Simulation summary

Task: estimate the r²SCAN result for DyAl2Ge2 (P-3m1).
Answer: ΔE_f -0.49 eV/atom

Q: What does r²SCAN give for RhPd2H5 (P3m1)?
A: The ΔE_f is -0.04 eV/atom.

Q: What does r²SCAN give for Li5CuSe3 (Imm2)?
A: The volume is 17.3 Å³ per atom.

Task: estimate the r²SCAN result for distorted rutile MoO2.
Answer: crystal density 6.47 g cm⁻³, energy above the convex hull of competing phases -102 meV/atom, cohesive energy per atom 5.88 eV/atom and DOS at the Fermi level 0.16 per eV per atom
In experiments on MoO2 (P21/c), the density is 6.47 g/cm³ (298 K) and the cohesive energy is 5.9898 eV per atom (monoclinic, 0 K).

Task: estimate the GGA-PBE result for Na4SnS4 (P-42_1c).
Answer: volume 24.6 Å³ per atom

Q: What does r²SCAN give for RbAuTeO6 (Imma)?
A: The shear modulus G is 73 GPa and the tensile modulus is 180 GPa.

Task: estimate the GGA-PBE result for Ca2NiMnO6 (P2_1/c).
Answer: crystal density 4.59 g cm⁻³, energy above the convex hull of competing phases 65 meV/atom and cohesive energy per atom 5.05 eV/atom

Task: estimate the r2SCANh result for Ba2(SeO3)(SeO4) (Pm).
Answer: computed E_g^dir 5.11 eV, crystal density 4.98 g cm⁻³ and energy above the convex hull of competing phases 11 meV/atom